Simulation summary

CrCu5 (Cmmm) was studied in DFT (r2SCAN) (remark: not the ground state), where its density of states within about 0.2 eV of the Fermi energy equals 0.401 states/eV per atom, its spin polarisation near the Fermi level equals -6.34 %, its G_VRH equals 53.27 GPa, its VRH Young's modulus equals 142.1 GPa, its largest on-site spin moment equals 3.549 Bohr magnetons and its Poisson's ratio (Voigt–Reuss–Hill average) equals 0.334.

Within BEEF-vdW, PtCoO2 (R-3m) (+3% shear strain between [1-100] and [11-20]) is found to have a density of states within about 0.2 eV of the Fermi energy of 0.223 states/eV per atom, a mean carrier speed at the Fermi energy of 4.810 10⁵ m/s, an energy relative to the unstrained structure of 2.604 meV atom⁻¹ and a shearing stress of 2.644 GPa.

Within vdW-DF-cx, TiZr2MoN4 (P3m1) is found to have a density of states within about 0.2 eV of the Fermi energy of 0.678 states/eV per atom, a spin polarisation near the Fermi level of 0.85 % and a largest on-site spin moment of 0.114 Bohr magnetons.

Within DFT (r2SCAN), V4AuSiC2 (P-6m2) (remark: doubtful: the average over energy may be far from the value at the Fermi level itself, and can even change the other way) is found to have a density of states within about 0.2 eV of the Fermi energy of 0.648 states/eV per atom.

Within PBEsol+SOC, CeAu2Al (Fm-3m) (on the lattice of CeAu2In) (remark: doubtful: the average over energy may be far from the value at the Fermi level itself, and can even change the other way) is found to have a density of states within about 0.2 eV of the Fermi energy of 1.674 states/eV per atom.

Within hybrid DFT (HSE06), SrMgAg5 (I-4m2) (-1.5% uniaxial strain along [001]) is found to have a density of states within about 0.2 eV of the Fermi energy of 0.346 states/eV per atom, an energy relative to the unstrained structure of 1.249 meV atom⁻¹ and a uniaxial stress σ (positive in tension) of -1.331 GPa.

Ti2Se3 (R-3c) was studied in DFT-PBEsol, where its density of states within about 0.2 eV of the Fermi energy equals 0.807 states/eV per atom, its G_VRH equals 50.12 GPa, its VRH Young's modulus equals 126.6 GPa, its elastic constant C11 equals 136.3 GPa, its elastic constant C12 equals 49.30 GPa and its elastic constant C13 equals 70.33 GPa.

Within DFT (LDA), Sc2AsS (P6_3/mmc) is found to have a density of states within about 0.2 eV of the Fermi energy of 0.466 states/eV per atom.

Within HSEsol, MnPd5 (P-62m) (remark: not the ground state) is found to have a density of states within about 0.2 eV of the Fermi energy of 0.515 states/eV per atom, a spin polarisation near the Fermi level of -59.19 % and a largest on-site spin moment of 4.452 Bohr magnetons.

Ga3PSb2 (P3m1) (+1.5% shear strain between [0001] and [11-20]) was studied in DFT-PBEsol, where its density of states within about 0.2 eV of the Fermi energy equals 0.050 states/eV per atom, its energy relative to the unstrained structure equals 0.563 meV atom⁻¹ and its shearing stress equals 0.469 GPa.

MnCuZn6 (P4/mmm) was studied in TASK, where its density of states within about 0.2 eV of the Fermi energy equals 0.235 states/eV per atom, its spin polarisation near the Fermi level equals -21.34 % and its largest on-site spin moment equals 3.921 Bohr magnetons.

Within LDA (VWN), Cd2Ag3 (Immm) is found to have a density of states within about 0.2 eV of the Fermi energy of 0.277 states/eV per atom.

Ti3Cu4Sn2 (P-62m) was studied in DFT (r2SCAN), where its density of states within about 0.2 eV of the Fermi energy equals 0.537 states/eV per atom.

HfPt2Ag (I4/mmm) was studied in DFT-PBEsol, where its density of states within about 0.2 eV of the Fermi energy equals 0.332 states/eV per atom, its mean carrier speed at the Fermi energy equals 6.181 10⁵ m/s, its G_VRH equals 89.34 GPa, its VRH Young's modulus equals 235.2 GPa, its elastic constant C11 equals 281.6 GPa and its elastic constant C12 equals 168.4 GPa.

MnCo4Ga3 (R-3m) (-1.2% biaxial strain in the (0001) plane) was studied in DFT (LDA), where its density of states within about 0.2 eV of the Fermi energy equals 0.543 states/eV per atom, its spin polarisation near the Fermi level equals 46.98 % and its largest on-site spin moment equals 2.843 Bohr magnetons.

CuAl7 (Pmmm) was studied in DFT (LDA) (remark: doubtful), where its density of states within about 0.2 eV of the Fermi energy equals 0.374 states/eV per atom.